{"formula": "BaCa2I5Br", "sg": "Cm", "xc": "r2SCAN", "remark": "doubtful", "effective mass of electrons [m₀]": 0.73}
{"formula": "Al₅P₂As₃", "sg": "No. 8", "xc": "HSE06", "remark": "doubtful", "effective mass of electrons [m₀]": 0.31}